Computed values

Formula	Symmetry	System	Method	Result
InAgF₆	R3̄, rhombohedral	-	r2SCAN+rVV10	largest site-resolved magnetic moment 0.99 μ_B; magnetisation μ_0M 0.00 T; ferromagnetic stabilization energy relative to the lowest competing magnetic order -6 meV per magnetic atom
CuBa₄Li₃As₄	P6₃/mmc, hexagonal	-	r²SCAN	formation energy -1.10 eV per atom
Hf₂PbO₆	P321, trigonal	-	r²SCAN	magnetic moment per atom 0.00 μB per atom
SnHgAg₂Te₄	I4̄, tetragonal	-	r2SCAN+rVV10	particle elongation (Gibbs–Wulff construction) 1.1; flatness of the Wulff construction 1; percentage area of the main crystallographic form in the equilibrium habit 67 %; weighted surface energy of the Wulff shape 0.37 J m⁻²; 5 nm particle formation energy -0.045 eV per atom; Wadell sphericity of the Wulff polyhedron 0.93
ordered K₀.₅Li₀.₅NbO₂	P3̄m1, trigonal	-	r²SCAN	density ρ 5.56 g/cm³; decomposition energy (negative if stable) 20 meV per atom; atomisation energy per atom 5.79 eV per atom
Ti₂Sc₂N₃	C2/m, monoclinic	-	r²SCAN	V/N 11.9 Å³ per atom
RaCO₃	Pmmn, orthorhombic	-	HSE06	calculated bandgap 6.63 eV
ordered Hf₀.₇₅Zr₀.₂₅Ni	Pmm2, orthorhombic	-	r²SCAN	RMS Fermi velocity v_F,rms 4.00 10⁵ m/s; ω_p,a 4.13 eV; b-axis plasma frequency 3.37 eV; c-axis plasma frequency 3.40 eV
Pt2Cu	P-3m1	(0001) surface, slab: large	RPBE	E_ads(O) from RPBE 2.02 eV; RPBE E_ad(OH) 1.39 eV; difference in adsorption energy (O minus OH) calculated with the RPBE functional 0.63 eV
VZr₁₁O₂₄	P1, triclinic	-	r2SCAN+U	shear modulus 87 GPa; Young's modulus (Y) 229 GPa
BePd₅Mg₄	Cmmm, orthorhombic	-	r²SCAN	density ρ 7.16 g/cm³; decomposition energy (negative if stable) 39 meV per atom; atomisation energy per atom 3.76 eV per atom; total density of states (TDOS) at E_F 0.29 per eV per atom
Al₂C₃O₉	P6₃/m, hexagonal	(101̄1) surface	band alignment in G0W0 (on r2SCAN's bands)	E_vac − E_VBM (G0W0, lowest-energy surface) 10.37 eV; electron affinity χ of the lowest-energy surface from G_0W_0 0.74 eV